Calculated properties

| Compound | Symmetry | System | Functional | Remark | Compression modulus [GPa] |
|---|---|---|---|---|---|
| Ga2PtNiN | P4/mmm | at 10 GPa | DFT-HSE06 | - | 219 |
| UPtAs₂ | P4/nmm | - | PET-OMat-S (machine-learned potential) | - | 118 |
| H₄MnSb₃NS₆ | R3 | - | DFT-PBEsol | - | 22 |
| Ag₂UF₆ | P6̄2m | - | DFT-r2SCAN | doubtful | 78 |
| Pb₂SnS₃ | Pmmn | - | DFT (LDA) | - | 62 |
| In₂Al₄As₅P | P3m1 | - | DFT-PBEsol | - | 68 |
| Ag₂Zn₂AlGaTe₆ | P1 | - | DFT-r2SCAN | - | 47 |
| Ta5Cd2C3 | R-3m | - | PET-OMAD-S (machine-learned potential) | - | 160 |
| Pb₄Po₃Te | Pm3̄m | - | PET-MAD-S 1.6 (machine-learned potential) | - | 38 |
| Ti₂ScN | R3m | - | MACE-MPA-0 (machine-learned potential) | - | 131 |
| Ni₈Li | I4/mmm | - | DFT-r2SCAN | - | 174 |
| Ta₂SiGe | Pmc2₁ | - | PET-OMat-S (machine-learned potential) | - | 186 |